First-principles data

| formula | symmetry | system | functional | remark | result |
|---|---|---|---|---|---|
| GaBAsSb | Cc, monoclinic | - | PET-OMAD-S (machine-learned potential) | - | lowest optical phonon at the zone centre (negative if imaginary) 85.11 cm⁻¹ |
| AuRhSe2 | R-3m | - | PET-OMAD-S (machine-learned potential) | - | lowest optical phonon at the zone centre (negative if imaginary) 67.94 cm⁻¹ |
| TiNi2Al9 | P-1 | - | BEEF-vdW | doubtful: the cell and its end members may not have kept one structure | energy of mixing from NiAl3 and TiAl3 in the C2/m structure 56.02 meV/atom |
| LiBaAs | P63/mmc | - | GGA-PBEsol | doubtful | static permittivity 30.4 |
| Hg₄SeTe₃ | I-42m, tetragonal | keeping the Cd₄SeTe₃ lattice | r2SCAN meta-GGA | - | mean distance to the nearest neighbour 2.743 Å; mean distance from the Hg site to its 4 nearest neighbours 2.794 Å |
| Cu₂HgTiS₄ | I-42m, tetragonal | - | rVV10 | - | volume 21.0 Å³ per atom |
| LuSbI6 | C2 | - | HSE06+D3 | - | lowest optical phonon at the zone centre (negative if imaginary) 32.82 cm⁻¹ |
| KSrHf₂O₆ | P4/mmm, tetragonal | - | OFR2 | - | energy of formation -3.07 eV per atom |
| C54 TiGe₂ | Fddd, orthorhombic | - | TASK | - | density of states within about 0.2 eV of the Fermi level 0.308 states/eV per atom |
| SrAgBi | P63mc | - | GGA-PBEsol | - | energy of formation -0.63 eV per atom |
| ZrSiP₂ | Pm, monoclinic | - | GGA-PBEsol | without LO-TO splitting | top optical phonon 498 cm⁻¹ |
| MgCaZn3Se5 | Imm2 | - | GGA-PBEsol | - | hole mass (harmonic mean over directions) 0.818 m_e |
| Pb₂GeSSe₂ | Imm2, orthorhombic | - | HISS | - | calculated band gap 0.93 eV |
| Pb₇SnSe₈ | Fm-3m, cubic | - | DFT-LDA | - | volume 26.9 Å³ per atom |
| Sb₄TeSe₅ | Cm, monoclinic | - | PET-MAD-S 1.6+D3(BJ) (machine-learned potential) | without LO-TO splitting | top optical phonon 201 cm⁻¹ |
| Zn2PbSeS3 | Cm | on the lattice of Zn2SnSeS3 | GW (G0W0@PBEsol) | - | calculated band gap 1.33 eV |
| SrMg₂PAs | P3m1, trigonal | keeping the CaMg₂PAs lattice | HSE06 hybrid DFT | - | calculated band gap 1.85 eV |
| NbZnIn2 | P4/mmm | - | HSE06 hybrid DFT | - | elastic Debye temperature 302.7 K |
| SrIrGe₂ | R-3m, rhombohedral | ε_biax = +2.25% in the (0001) plane | vdW-DF3-opt1 | - | density of states within about 0.2 eV of the Fermi level 0.673 states/eV per atom; mean Fermi velocity 4.025 10⁵ m/s; energy relative to the unstrained cell 12.74 meV/atom; mean in-plane stress, positive in tension 4.480 GPa |
| Hf₃S₂SeTe₃ | R3, rhombohedral | -3% biaxial strain in (0001), no Poisson relaxation | rVV10 | without LO-TO splitting | top optical phonon 285 cm⁻¹ |
| TiVSn₂O₈ | Immm, orthorhombic | - | PBEsol+U | doubtful | hole mass (harmonic mean over directions) 2.883 m_e |
| Sc₂AgC | R-3m, rhombohedral | - | GGA-PBEsol | - | bulk modulus 94 GPa |
| ScRhCuSi2 | F222 | - | PET-MAD-S 1.6 (machine-learned potential) | - | volume 14.9 Å³ per atom |
| BaSrHgP2 | Cmc21 | - | MS-B86bl | - | energy of formation -0.91 eV per atom |